1. Zn substituting for Al at the (101)[010] symmetric tilt grain boundary in θ-CuAl2, one solute atom per 0.92 nm²: RPBE (remark: not checked against measurements; a lower structure of the clean boundary exists) min E_seg vs. substitutional solute in bulk CuAl2 (E_seg < 0: segregation favored) -0.18 eV